First-principles data

According to harmonic transition-state theory on RPBE//rev-vdW-DF2, the decomposition of surface-bound SiF₃CH₃ to surface-bound SiF₂CH₃ and fluorine adatom on Mo(110) (remark: DFT didn't follow the whole path; the reactant is unbound in this method, so this means little) has a base-10 logarithm of the forward reaction rate constant in s⁻¹ at 200 °C of 3.9, a base-10 logarithm of the forward reaction rate constant in s⁻¹ at 300 °C of 5.2 and a base-10 logarithm of the forward reaction rate constant in s⁻¹ at 400 °C of 6.0.
According to harmonic transition-state theory on rev-vdW-DF2, the decomposition of surface-bound CH₂CH to surface-bound CH₂C and hydrogen adatom on Ru(10-11) (remark: this method missed its lab check on barriers) has a base-10 logarithm of the forward reaction rate constant in s⁻¹ at 200 °C of 12.2, a base-10 logarithm of the forward reaction rate constant in s⁻¹ at 300 °C of 12.4, a base-10 logarithm of the forward reaction rate constant in s⁻¹ at 400 °C of 12.5 and a log10(k_rev/s⁻¹) at 300 °C, per site at unit coverages of 5.9.
According to harmonic transition-state theory on optB88-vdW//rev-vdW-DF2, the reaction HCOOH* → HCO* + OH* on Rh(111) precovered with 9.9 CO per nm² (1.01 nm² cell) (remark: the same calculation in rev-vdW-DF2 missed its lab check on clean surfaces' barriers; the barrier may be too high, as the path starts above the reactants' lowest state) has a base-10 logarithm of the forward reaction rate constant in s⁻¹ at 200 °C of -2.9, a base-10 logarithm of the forward reaction rate constant in s⁻¹ at 300 °C of -0.4, a base-10 logarithm of the forward reaction rate constant in s⁻¹ at 400 °C of 1.5, a log10(k_rev/s⁻¹) at 300 °C, per site at unit coverages of 6.9 and a log10 of the reactive sticking probability at 300 °C, assuming no blocking by the layer of -9.2.
According to harmonic transition-state theory on rev-vdW-DF2, the reaction CH3CH* → CH3* + CH* on Ir(111) (remark: this method missed its lab check on barriers) has a base-10 logarithm of the forward reaction rate constant in s⁻¹ at 200 °C of 3.8, a base-10 logarithm of the forward reaction rate constant in s⁻¹ at 300 °C of 5.4, a base-10 logarithm of the forward reaction rate constant in s⁻¹ at 400 °C of 6.6 and a log10(k_rev/s⁻¹) at 300 °C, per site at unit coverages of 0.2.
At the harmonic transition-state theory on RPBE//rev-vdW-DF2 level, the CHCC* fragmentation step giving CH* + C2* on a θ-CuAl₂(001) slab terminated by Al (remark: the surface itself rearranges) shows a base-10 logarithm of the forward reaction rate constant in s⁻¹ at 200 °C of -2.3, a base-10 logarithm of the forward reaction rate constant in s⁻¹ at 300 °C of 0.4 and a base-10 logarithm of the forward reaction rate constant in s⁻¹ at 400 °C of 2.2.